Simulation summary

At the vdW-DF3-opt1 level, H₅NBr₂ [Imm2, #44] shows a calculated band gap of 4.36 eV.